Calculated properties

According to r2SCAN on HSE06 geometries, Mo on Si's site in 3C-SiC in F-43m (3C polytype, charge +1, spin 1/2, about D2d symmetry, nucleus: Mo with 4 C at 1.98 Å, part of the defect and with the most spin) has a site spin magnetisation (Voronoi-cell integration) of 0.768 electrons.

According to r2SCAN on HSE06 geometries, the Si_Hf-Vac_O associate in ferroelectric orthorhombic hafnium dioxide (charge -1, spin 1/2, on the O site with 3 Hf at a mean 2.10 Å, about C1 symmetry, nucleus: Si with 2 O at 1.74 to 1.75 Å, part of the defect and with the most spin) (remark: the electron may be partly the host's own) has a site spin magnetisation (Voronoi-cell integration) of 0.491 electrons.